DFT results

ordered Sn0.25Si0.75O2 (P3m1, trigonal); DFT-LDA; volume 19.2 Å³ per atom
scandium nickel telluride Sc6NiTe2 (P-62m, hexagonal), under uniaxial strain of -0.8% in the [11-20] direction; LAK; density of states within about 0.2 eV of the Fermi level 1.006 states/eV per atom
orthorhombic tridymite (SiO2) (C2221, orthorhombic), under uniaxial strain of +0.5% in the [100] direction; DFT (PBEsol); computed band gap 5.50 eV; vs observed: unstrained SiO2 (phase not stated): band gap = 9.0 eV (300 K)
sodium iron antimonide NaFe4Sb12 (Im-3, cubic); PET-OMat-S (machine-learned potential); formation energy -0.08 eV per atom